RbCuH2O2 (space group C2, No. 5) by GGA-PBEsol (remark: without LO-TO splitting) -> ω_max(Γ) 3554 cm^-1
GaAlN2 (space group P3m1, No. 156) by GGA-PBEsol (remark: without LO-TO splitting) -> ω_max(Γ) 698 cm^-1
LuGa2AlS6 (space group R3, No. 146), under biaxial strain of +3% in the (0001) plane by GGA-PBEsol -> hole eff. mass (directional harmonic avg.) 0.617 m_0, mean in-plane stress (negative in compression) 4.704 GPa
InAlBi2 (space group F-43m, No. 216) by MACE-MPA-0+D3(BJ) (machine-learned potential) -> isotropic aggregate VP 2.825 km s⁻¹, polycrystalline shear wave velocity 1.168 km s⁻¹, Debye characteristic temperature from elastic data 120.7 K
Ni3Sn2Sb2 (space group C2/m), -2% biaxial strain in the (100) plane by GGA-PBE -> calculated band gap 0.00 eV
Co3Sn2 (space group R-3m, No. 166), under biaxial strain of +1.5% in the (0001) plane by SevenNet-0 (machine-learned potential) -> cell volume per atom 15.7 Å³/atom
TiNbGeSi3 (space group C2, No. 5), uniaxial strain ∥ [100]: -1% by r²SCAN (remark: doubtful: it includes the strain energy of another functional's geometry) -> strain energy per atom 3.484 meV/atom
vanadium diselenide, 2D form, in-plane εxx = εyy = +1.5% by GGA-PBE (remark: not the ground state) -> total magnetic moment per atom 0.25 Bohr magnetons per atom
Sr2ZrSnO6 (space group Pmm2) by rigid-ion Morse (force field) (remark: doubtful) -> K0 168 GPa
Mg3CuO4 (space group Pm-3m, No. 221) by LAK -> density of states N(E) averaged over approximately EF ± 0.2 eV 0.170 states/eV per atom
cobalt monosilicide (space group Fm-3m, No. 225) by LDA -> ΔHf 0.09 eV/atom; vs lab value: CoSi (P213): formation enthalpy -100.4 kJ/mol (298 K)
TaNbCN (space group Pmm2, No. 25), under biaxial strain of -1.2% in the (010) plane by PET-OMat-S (machine-learned potential) -> cell volume per atom 11.1 Å³/atom
Si2CGe (space group Pmn21, No. 31), under biaxial strain of +1.5% in the (001) plane by GFN1-xTB (tight binding) (remark: doubtful: it relaxed to a cell whose proportions differ from the given one's by over 8%) -> cell volume per atom 16.7 Å³/atom
In8Te3Se3S2 (space group P3m1, No. 156) by PBE+D3(BJ) -> lattice parameter a 4.095 Å, unit-cell edge length c 33.58 Å, mass density 5.457 g/cc, ⟨dNN⟩ 2.693 Å
zinc selenide (space group P4/nmm, No. 129), under biaxial strain of +3% in the (001) plane by PBE+D3(BJ) -> strain energy per atom 7.794 meV/atom, mean in-plane stress (negative in compression) 1.841 GPa
Li2NbSbSe6 (space group R-3) by GGA-PBE -> ΔHf -0.50 eV/atom